Crystal, Symmetry, System, Theory, Calculated E_gap [eV]
TiZrHfN3, P6_3mc, -, DFT-PBEsol, 0.00
InTi2Hf3, Cmmm, at 3 GPa, DFT (r2SCAN), 0.00